Task: estimate the r²SCAN ΔSCF on r²SCAN+rVV10 geometries result for a surface Ta atom (bonded to H and 3 N; level with the adsorbate-free surface's top heavy atom) beside reacted acetic acid (split into C2H3O (on Ta), O (on Ta) and H (on Ta)) on bare θ-TaN(0001), ending in Ta (coverage = 1.12/nm2) (remark: its lab check passed, but had no case like this; the surface is metastable, as it has a lower form; other products may be lower).
Answer: core-level Ta 4f7/2 binding-energy shift (relative to the substrate's own line) -0.80 eV, initial-state part of the Ta 4f7/2 shift (relative to the substrate's own line) -0.37 eV and final-state (screening) part of the Ta 4f7/2 shift (relative to the substrate's own line) -0.43 eV

Task: estimate the r²SCAN with semicore states result for an O atom (bonded to 2 Ga and 1 Zn at 1.80 to 1.99 Å) in amorphous ternary oxide containing gallium and zinc in a mole ratio of 2 to 1 (defect-free quenched configuration #5) (remark: such values missed their lab check; a learned potential made the glass).
Answer: quadrupole coupling C_Q of ¹⁷O 5.29 MHz

Task: estimate the HSE06 (relaxed in HSE06) result for the chlorine-on-oxygen substitutional defect in amorphous indium-gallium-zinc oxide (In:Ga:Zn molar ratio of 2:1:1) (E_F = E_C, with ½Cl2 and ½O2 as reference states) (remark: a learned potential made the glass; not checked against measurements).
Answer: standard deviation over sites of the formation energy (charge +1) 0.52 eV

Task: estimate the RPBE on rescaled rev-vdW-DF2 geometries result for niobium replacing one host atom in the outermost plane of the iridium (100) surface (remark: the same calculation in rev-vdW-DF2 missed its lab check on pure metals; the real surface reconstructs, unlike this one).
Answer: substitution energy (Nb taken from solid Nb, Ir returned to solid Ir) -1.55 eV and segregation energy (from the like site 3.8 Å deep, negative if this site is favored) 0.17 eV